First-principles data

amorphous HfO2 film surface with an areal OH density of 6.7/nm², reaction O-[C4H12NSi]* + Hf(OiPr)4 → O-Hf(OiPr)3* + [C4H12NSi]OiPr (Hf(OiPr)4 = tetraisopropoxohafnium) at a full inhibitor layer of bis(dimethylamino)dimethylsilane (bound by SiMe2(NMe2)2 + H* → SiC4H12N* + C2H7N; 1.7 per nm²), less one molecule per cell,, A = 1.19 nm², P = 10 Pa; transition-state theory on optB88-vdW//r2SCAN+rVV10 (remark: not checked against measurements; crowded by its periodic images; one patch of a glass that a learned potential made; with estimated vibrations); log10 of the rate constant from the adsorbed state in s⁻¹ at 250 °C -2.6